r²SCAN run on NbSn2 (Fddd), (011) surface, ending in Sn over Nb, Sn, Sn and Nb finished: outward shift δz of outer Sn atoms with respect to mid-slab = -0.09 Å
r²SCAN run on Ba₃Sc₂O₅F₂ (No. 139), (001) facet, top layer F, then Ba finished: outward shift δz of outer F atoms with respect to mid-slab = -0.08 Å
r²SCAN run on Eu₂PdH₄ (No. 62), (100) facet, top layer half a plane of Eu₂H₂, then Eu, 3 H, Pd, Pd, 3 H, Eu and Eu₂H₂ (remark: The ionisation energy lies outside the usual range, so it may be wrong) finished: outward shift δz of outer H atoms with respect to mid-slab = -0.10 Å, outward shift δz of outer Eu atoms with respect to mid-slab = -0.28 Å
r²SCAN run on RbReO4 (I41/a), (101) surface, ending in O over O, Re and O finished: outward shift δz of outer O atoms with respect to mid-slab = -0.16 Å
r²SCAN run on Ti₅CN₄ (No. 166), (0001) facet, top layer half a plane of Ti, then N, Ti, N and Ti finished: outward shift δz of outer Ti atoms with respect to mid-slab = -0.27 Å
r²SCAN run on monoclinic CuF₂, (100) facet, top layer F, then Cu finished: outward shift δz of outer F atoms with respect to mid-slab = -0.04 Å
r²SCAN run on LiYGa4 (P-6m2), (0001) surface, ending in half a plane of Li over Ga finished: outward shift δz of outer Li atoms with respect to mid-slab = -0.12 Å
r2SCAN+U run on TiTa₃O₆ (No. 148), (213̄4) facet, top layer TiTa₃O₆, then TiTa₃O₆ finished: outward shift δz of outer Ti atoms with respect to mid-slab = -0.25 Å
r²SCAN run on Gd₃BiO₇ (No. 2), (001) facet, top layer half a plane of Bi, then 2 O finished: outward shift δz of outer Bi atoms with respect to mid-slab = 0.09 Å
r2SCAN+rVV10 run on C₁₄H₁₃AgBF₄N₅ (No. 2), (001) facet, top layer H (out of CH), then H (out of AgH), Ag (out of AgH), C (out of CH) and C finished: outward shift δz of outer H atoms with respect to mid-slab = 0.17 Å
r²SCAN run on YCr6Ge6 (Amm2), (100) surface, ending in half a plane of YGe2 over 3 Cr finished: outward shift δz of outer Y atoms with respect to mid-slab = -0.05 Å, outward shift δz of outer Ge atoms with respect to mid-slab = -0.07 Å
r²SCAN run on Nb₅Si₃ (No. 140), (101) facet, top layer Nb, then Si finished: outward shift δz of outer Nb atoms with respect to mid-slab = -0.28 Å
r²SCAN run on PuSi (No. 62), (210) facet, top layer Si, then Pu finished: outward shift δz of outer Si atoms with respect to mid-slab = -0.07 Å
r²SCAN run on Y3Zn4Si4 (Immm), (100) surface, ending in Y3Zn4Si4 over Y3Zn4Si4 finished: outward shift δz of outer Y atoms with respect to mid-slab = -0.09 Å, outward shift δz of outer Si atoms with respect to mid-slab = -0.01 Å
r²SCAN run on BaAu₂Sn₂ (No. 129), (100) facet, top layer BaAu₂Sn₂, then BaAu₂Sn₂ finished: outward shift δz of outer Ba atoms with respect to mid-slab = -0.07 Å, outward shift δz of outer Au atoms with respect to mid-slab = -0.19 Å
r²SCAN run on LaPdIn4 (Cmcm), (112) surface, ending in In over Pd finished: outward shift δz of outer In atoms with respect to mid-slab = -0.03 Å